First-principles data

[r2SCAN on HSE06 geometries] monoclinic HfO2, tin–yttrium defect pair (Sn_{Hf}–Y_{Hf}), charge 0, spin 1/2, about C1 symmetry, nucleus: Sn with 6 O at 2.00 to 2.13 Å, part of the defect, 2.71 Å from the atom with the most spin: integrated spin magnetization in the atom's Voronoi volume = -0.006 electrons